Calculated properties

theta-TaN in P-6m2, no. 187
functional: r2SCAN+rVV10
density of electronic states g(E) within roughly 0.4 eV on either side of the Fermi level: 0.040 states/eV per atom

MgIn9Ga2 in P4/mmm, no. 123
functional: DFT-PBEsol
density of electronic states g(E) within roughly 0.4 eV on either side of the Fermi level: 0.416 states/eV per atom

RhPd7 in Fm-3m, no. 225, Mn replacing Rh, sublattice concentration 1/4
functional: DFT-PBEsol
density of electronic states g(E) within roughly 0.4 eV on either side of the Fermi level: 1.585 states/eV per atom
spin polarisation of the electronic states near the Fermi level: -7.58 %
cell spin magnetic moment: 0.792 μ_B
largest single-site spin moment (m_max): 3.800 μ_B

Co2Pd2Ni3 in R3m, no. 160
functional: DFT-PBEsol
density of electronic states g(E) within roughly 0.4 eV on either side of the Fermi level: 1.314 states/eV per atom
spin polarisation of the electronic states near the Fermi level: -61.07 %
largest single-site spin moment (m_max): 1.861 μ_B